Computed values

Formula; Space group; Case; Theory; Remark; Change in relaxed cleavage energy per osmium atom (energy of segregation from the crystal to the cleaved surface, negative means embrittlement) [eV]; Relative change in relaxed W_sep vs. the pure crystal [%]
Rh; Fm-3m, no. 225; cleavage along a (111) plane doped with Os at Rh sites, osmium sheet concentration 4.0/nm², equivalent to 1 in every 4 primitive planar cells, neutral supercell, split at an interlayer distance of 2.19 Å; PBEsol on rescaled r²SCAN geometries; "the same calculation in r2SCAN missed its lab check; may be of another magnetic state"; 0.37; 4.9